Q: What does r2SCAN+rVV10 give for a vacuum-separated ZrO₂ (100) slab containing 6 cation layers and constructed from the monoclinic structure (space group P21/c) (with 1 × (O replaced by NH) on each face per 28 Å² cell) (remark: not checked against measurements)?
A: The surface stress along the cell's 5.23 Å edge (positive if tensile) is -0.57 N/m, the surface stress perpendicular to the cell's 5.23 Å edge (positive if tensile) is -2.05 N/m and the magnitude of the shear surface stress along the cell's 5.23 Å edge is 0.48 N/m.